Computed values

Zn₂Cu₁₅Ba₂ (space group R-3m) by r²SCAN -> nearest-neighbour Cu–Cu distance 2.48 Å, nearest-neighbour Zn–Zn distance 2.49 Å, nearest-neighbour Ba–Cu distance 3.18 Å
ScCuCaSe₃ (space group P2₁/m) by r²SCAN -> nearest-neighbour Cu–Se distance 2.43 Å, nearest-neighbour Sc–Se distance 2.68 Å, nearest-neighbour Ca–Se distance 2.97 Å
Co₆Fe₆Y₂P₇ (space group P-6) by r²SCAN -> nearest-neighbour Co–P distance 2.13 Å, nearest-neighbour Fe–P distance 2.24 Å, nearest-neighbour Y–P distance 2.82 Å
ReCs₂O₂F₄ (space group C2/m) by r²SCAN -> nearest-neighbour Re–O distance 1.77 Å, nearest-neighbour Re–F distance 1.96 Å, nearest-neighbour Cs–F distance 3.15 Å
UCoKN₃ (space group P2₁/m) by r²SCAN -> nearest-neighbour Co–N distance 1.88 Å, nearest-neighbour U–N distance 2.16 Å, nearest-neighbour K–N distance 2.91 Å
Al₂Ga₉Mg (space group P6/mmm) by r²SCAN -> nearest-neighbour Ga–Al distance 2.65 Å, nearest-neighbour Ga–Ga distance 2.77 Å, nearest-neighbour Mg–Mg distance 2.94 Å
EuAsO₃ (space group P2₁/m) by r²SCAN -> nearest-neighbour As–O distance 1.76 Å, nearest-neighbour Eu–O distance 2.49 Å
Ce3PS2 (space group Immm) by r²SCAN -> nearest-neighbour Ce–P distance 2.91 Å, nearest-neighbour Ce–S distance 2.93 Å
Zr2FePt9 (space group P4/mmm) by r²SCAN -> nearest-neighbour Fe–Pt distance 2.76 Å, nearest-neighbour Pt–Pt distance 2.76 Å, nearest-neighbour Zr–Pt distance 2.81 Å
La3RhSe2 (space group I4/mmm) by r2SCAN+rVV10 -> nearest-neighbour La–Rh distance 2.74 Å, nearest-neighbour La–Se distance 3.06 Å
Zn₅FeHf₆ (space group Immm) by r²SCAN -> nearest-neighbour Hf–Fe distance 2.77 Å, nearest-neighbour Hf–Zn distance 2.80 Å
Pt₂NiSc₄ (space group R-3m) by r²SCAN -> nearest-neighbour Sc–Pt distance 2.76 Å, nearest-neighbour Sc–Ni distance 2.79 Å